{"compound": "Cu₃Co₂Ni₃", "space_group": "P4̄m2", "method": "EAM (force field)", "atomic volume [Å3/atom]": 11.3}